First-principles data

Formula	System	Functional	Remark	Core-level C 1s binding-energy shift (relative to C bonded to 2 C in gaseous hexyne) [eV]	Initial-state part of the C 1s shift (relative to C bonded to 2 C in gaseous hexyne) [eV]	Final-state (screening) part of the C 1s shift (relative to C bonded to 2 C in gaseous hexyne) [eV]
a-SiO₂ with CH₃ bonded to surface Si at 4.1 groups/nm²	C atom (in C6H10; bonded to 2 C, and to C of the surface) of reacted 3-hexyne (turned into C7H13 (with CH3 from the slab, on Si)), adsorbate coverage of 0.69 per nm²	r2SCAN ΔSCF on r2SCAN+rVV10 geometries	not checked against measurements; one small patch, and a learned potential made the glass; other products may be lower	-0.31	0.92	-1.23